compound, space group, case, functional, remark, result, lab value
CeMnCo4, F-43m, -, r²SCAN, -, ΔHf -0.06 eV/atom, -
beta-iron monoboride, Pnma, (211)-oriented surface, r²SCAN, -, WF 4.80 eV, FeB (Pnma): work function = 3.6 eV
Mn2CoSi3, P3, -, r²SCAN, -, cell volume per atom 11.3 Å^3/atom, -
CoPtSi, Pnma, -, r²SCAN, -, total magnetic moment per atom 0.00 Bohr magnetons per atom, -
CuRu2OI6, C2/m, -, r²SCAN+rVV10, -, cell volume per atom 29.0 Å^3/atom, -
CuNiCoSnS4, P2_1/c, -, r²SCAN+rVV10, -, cell volume per atom 18.9 Å^3/atom, -
MoNi, P4/nmm, -, r²SCAN, -, bulk modulus B 247 GPa, -
zinc(II) oxide, -, -, HSE06, -, computed energy gap 2.53 eV, band gap = 3.44 eV (0 K)
MgTi3O4, Pnma, -, r²SCAN+U, -, maximum local magnetic moment 0.54 Bohr magnetons; μ_0M_s 0.00 T; energy of the lowest non-ferromagnetic order relative to the ferromagnetic state -41 meV per magnetic atom, -
KLiMn5Cu2As5, P4/nmm, -, r²SCAN, -, cell volume per atom 19.3 Å^3/atom, -
AgBiRuO4, P1, -, r²SCAN+rVV10, -, maximum local magnetic moment 1.16 Bohr magnetons; μ_0M_s 0.00 T; absolute DOS spin polarization at EF 0.00 %, -
nickel(II) selenide, C2/m, -, r²SCAN+rVV10, -, maximum local magnetic moment 0.72 Bohr magnetons; μ_0M_s 0.00 T; absolute DOS spin polarization at EF 0.00 %; energy of the lowest non-ferromagnetic order relative to the ferromagnetic state -9.2 meV per magnetic atom, -
Sr3PbSe4, I4/mmm, -, r²SCAN+rVV10, -, bulk modulus B 48 GPa, -
Ag2InSbO6, Pnma, -, r²SCAN+rVV10, -, ρ 6.99 g/cm^3; E_compound − E_competing phases 85 meV/atom; cohesive energy 3.95 eV/atom; density of states at the Fermi level 0.14 per eV per atom, -
molybdenum trifluoride, Cmcm, -, r²SCAN+U, -, total magnetic moment per atom 0.00 Bohr magnetons per atom, -
Mn2AlSn3Si3, I4/mmm, -, r²SCAN, -, cell volume per atom 17.5 Å^3/atom, -
KNi2O4, P21/m, "double counting: following, kelvin: 600", "PBEsol+DMFT at 600 K, paramagnetic", -, paramagnetic bandgap Eg calculated with DMFT 0.0 eV; DMFT mass renormalization 3.50; electronic specific heat coefficient γ per formula unit from dynamical mean-field theory 43.2 mJ/(mol K²); largest long-lived local moment of the paramagnet along a single axis from dynamical mean-field theory 1.00 Bohr magnetons; maximum DMFT instantaneous local moment √⟨m_z²⟩ 1.36 Bohr magnetons, -
MgSiSb2, I-42d, (114) surface, r²SCAN, -, E_surf 0.64 J m⁻², -
NiFeHTeO6, P2_1, -, r²SCAN+U, -, energy of the lowest non-ferromagnetic order relative to the ferromagnetic state -48.6 meV per magnetic atom, -
Mn2MoO6, P-1, -, r²SCAN+U, -, ρ 4.72 g/cm^3; E_compound − E_competing phases 62 meV/atom, -
Cd4TlBiAs4, P2/m, -, r²SCAN, -, total magnetic moment per atom 0.00 Bohr magnetons per atom, -
CaMg4Te5, I-4, -, HSE06, -, computed minimum vertical gap between the valence and conduction bands 3.42 eV; computed electronic band gap Eg with SOC included 3.15 eV, -
LiHo3S4, Pm-3m, -, r²SCAN, 4f moments left out, total magnetic moment per atom 0.00 Bohr magnetons per atom, -
Mg3IrO6, R3, (0001)-oriented surface, r²SCAN, -, E_surf 1.10 J m⁻², -
GeN, P2_1/m, -, r²SCAN, -, cell volume per atom 13.7 Å^3/atom, -
Ga2AlAs3, Cc, -, r²SCAN, -, computed energy gap 1.50 eV, -
Mn3Ni2Si, Fd-3m, -, r²SCAN, the magnetic order is undecided, total magnetic moment per atom 0.70 Bohr magnetons per atom, -
Sc2GeTe, R-3m, -, r²SCAN, -, bulk modulus B 72 GPa, -
LaV3O6, C2/m, -, r²SCAN+U, -, total magnetic moment per atom 0.20 Bohr magnetons per atom, -
Cm2Zr2O7, Fd-3m, -, r²SCAN, -, ρ 8.62 g/cm^3, -
Fe4Al9, I4/mmm, -, r²SCAN, -, cell volume per atom 12.9 Å^3/atom, -
ZnAl3O5, P-1, -, r²SCAN, -, cell volume per atom 9.0 Å^3/atom, -